Calculated properties

formula & space group & system & theory & remark & energy of substitution [eV] \\
\hline
rhombohedral Y$_{3}$Sc$_{4}$N$_{7}$ & R$\bar{3}$m & Ti substitutional on Y (Ti$_{\mathrm{Y}}$) (site 1 of 2), 1 of 9 replaced & DFT-HSE06 & doubtful: it includes the strain energy of another functional's geometry & 0.1 \\
stannite-type Ag$_{2}$ZnSnS$_{4}$ & - & I substitutional on S (I$_{\mathrm{S}}$), 1 of 16 replaced & DFT-PBEsol & - & 0.6 \\
D03 Fe$_{3}$Ge & - & Sn substitutional on Fe (Sn$_{\mathrm{Fe}}$) (next to 4 Fe and 4 Ge), 1 of 24 replaced & BLYP & doubtful: it includes the strain energy of another functional's geometry & 2.8 \\
trigonal RuCd$_{2}$C$_{6}$N$_{6}$ & P$\bar{3}$1m & P substitutional on N (P$_{\mathrm{N}}$), 1 of 18 replaced & PET-OMat-S (machine-learned potential) & - & 2.7 \\
In5AlAs4Sb2 & P3m1 & Pb substituting for In (site 2 of 5), 1 in 15 & DFT (LDA) & doubtful: it includes the strain energy of another functional's geometry & 1.0 \\
Nb4SiC2P & P-6m2 & As substituting for Si, 1 in 4 & DFT-r2SCAN & - & -0.6 \\
hexagonal Ti$_{6}$MnIn$_{2}$ & P$\bar{6}$2m & Hg substitutional on In (Hg$_{\mathrm{In}}$), 1 of 6 replaced & MACE-MPA-0 (machine-learned potential) & - & 0.2 \\
orthorhombic Ru$_{3}$CuAl$_{4}$ & Pmmm & Ga substitutional on Al (Ga$_{\mathrm{Al}}$) (next to 6 Al and 8 Ru), 1 of 16 replaced & DFT-r2SCAN & - & 0.8 \\
monoclinic Ca$_{3}$Cu$_{2}$Al$_{7}$ & C2/m & Fe substitutional on Cu (Fe$_{\mathrm{Cu}}$), 1 of 6 replaced & DFT-PBEsol & - & 0.7 \\
columbite TiO$_{2}$ & - & La substitutional on Ti (La$_{\mathrm{Ti}}$), 1 of 8 replaced & DFT-r2SCAN & doubtful & 2.8 \\
monoclinic ZrNbSn$_{2}$S$_{8}$ & Pm & Al substitutional on Sn (Al$_{\mathrm{Sn}}$) (site 2 of 2), 1 of 8 replaced & rVV10 & doubtful & -1.4 \\
Zn5STe4 & Cm & P substituting for Te (site 2 of 2), 1 in 12 & DFT-r2SCAN & doubtful & 1.2 \\
CaV2O5 & P21/m & P substituting for O (next to 3 V), 1 in 20 & MS-B86bl & doubtful: it includes the strain energy of another functional's geometry & 6.0 \\
rhombohedral Mn$_{3}$Fe$_{4}$ & R3 & Ni substitutional on Fe (Ni$_{\mathrm{Fe}}$) (site 2 of 2), 1 of 20 replaced & DFT-r2SCAN & doubtful: the cells may be in different spin or electronic states, so their differences needn't come from the stated change & -5.4 \\
hexagonal TiS & P$\bar{6}$m2 & O substitutional on S (O$_{\mathrm{S}}$), 1 of 18 replaced & DFT-PBEsol & - & -0.6 \\
IrIn3 & P42/mnm & Ge substituting for In (8-fold site), 1 in 24 & DFT-HSE06 & - & 0.9 \\
monoclinic ordered K$_{0.5}$Na$_{0.5}$TlO & Cm & Zn substitutional on Tl (Zn$_{\mathrm{Tl}}$) (site 1 of 2), 1 of 12 replaced & r2SCAN+rVV10 & doubtful & 0.3 \\
orthorhombic ordered Sn$_{0.75}$Ge$_{0.25}$O$_{2}$ & Pmmm & P substitutional on O (P$_{\mathrm{O}}$) (site 4 of 4), 1 of 16 replaced & LAK & doubtful: it includes the strain energy of another functional's geometry & 7.1 \\
Pd5Al2 & C2/c & Pt substituting for Pd (12-fold site), 1 in 20 & DFT-HSE06 & - & -0.1 \\
In5Ga2P3Sb4 & Cm & Hg substituting for In (site 3 of 5), 1 in 15 & SOGGA & - & 0.4 \\
orthorhombic La$_{2}$AgCu & Pmn2$_{1}$ & Pt substitutional on Ag (Pt$_{\mathrm{Ag}}$), 1 of 8 replaced & DFT-r2SCAN & - & -2.2 \\
Co2HfSi2 & I4/mmm & Ti substituting for Hf, 1 in 5 & MACE-MPA-0 (machine-learned potential) & - & 0.6 \\
orthorhombic NbPt$_{2}$ & Immm & Na substitutional on Nb (Na$_{\mathrm{Nb}}$), 1 of 9 replaced & PET-MAD-S 1.6 (machine-learned potential) & - & 2.5 \\
orthorhombic BaIn$_{2}$S$_{2}$Se$_{2}$ & Cccm & N substitutional on S (N$_{\mathrm{S}}$), 1 of 8 replaced & r2SCAN+D3(BJ)-ATM & - & 3.9 \\
Ta2NbCN2 & P3m1 & W substituting for Nb, 1 in 4 & DFT-HSE06 & - & 0.5 \\
tetragonal FeIr$_{2}$Pt & I$\bar{4}$m2 & Co substitutional on Fe (Co$_{\mathrm{Fe}}$), 1 of 8 replaced & PET-OMat-S (machine-learned potential) & - & 0.3 \\
monoclinic AgTl$_{3}$Te$_{2}$ & P2$_{1}$/c & Hg substitutional on Tl (Hg$_{\mathrm{Tl}}$) (12-fold site), 1 of 12 replaced & PET-OMat-S (machine-learned potential) & - & 0.7 \\
rhombohedral ScZrP$_{2}$ & R$\bar{3}$m & Ti substitutional on Zr (Ti$_{\mathrm{Zr}}$), 1 of 7 replaced & DFT-PBEsol & - & 0.7 \\
tetragonal Zr$_{2}$PdNiCu$_{2}$In$_{2}$ & P$\bar{4}$m2 & Ag substitutional on Ni (Ag$_{\mathrm{Ni}}$), 1 of 4 replaced & DFT-r2SCAN & - & 0.6 \\
stannite Cu$_{2}$ZnSnSe$_{4}$ & - & Y substitutional on Sn (Y$_{\mathrm{Sn}}$), 1 of 4 replaced & DFT-r2SCAN & - & -3.0 \\
tetragonal SrMoO$_{4}$ & - & Ta substitutional on Mo (Ta$_{\mathrm{Mo}}$), 1 of 4 replaced & DFT-HSE06 & doubtful: it includes the strain energy of another functional's geometry & 0.6 \\
rhombohedral Al$_{4}$Zr$_{2}$C$_{5}$ & R$\bar{3}$m & F substitutional on C (F$_{\mathrm{C}}$) (next to 3 Al and 3 Zr), 1 of 20 replaced & PET-MAD-S 1.6 (machine-learned potential) & - & -3.1 \\